Calculated properties

Q: What does DFT-r2SCAN give for tetragonal lutetium oxyfluoride in P4/nmm, #129?
A: The ΔH_f is -4.11 eV/atom.

Task: estimate the DFT-r2SCAN result for rhombohedral Cs₁₀Si₄Te₃ in R3m, #160.
Answer: ΔH_f -0.71 eV/atom

Task: estimate the r²SCAN+rVV10 result for tetragonal La₄Bi₂O in I4/mmm, #139.
Answer: ΔH_f -1.59 eV/atom

Task: estimate the DFT-r2SCAN result for monoclinic Cd₂TiGeO₆ in P2₁/c, #14.
Answer: ΔH_f -2.05 eV/atom

Q: What does r²SCAN+rVV10 give for ScMgB3 in R-3m?
A: The ΔH_f is -0.60 eV/atom.

Task: estimate the DFT-r2SCAN result for rhombohedral Mn₄MoN₅ in R3m, #160.
Answer: ΔH_f -0.60 eV/atom

Task: estimate the DFT-r2SCAN result for rhombohedral Hf₄Tl₂C₃ in R3̄m, #166 (without spin polarization).
Answer: ΔH_f -0.77 eV/atom

Task: estimate the DFT-r2SCAN result for hexagonal Sm₅ZrN₆ in P6₃/mmc, #194.
Answer: ΔH_f -1.72 eV/atom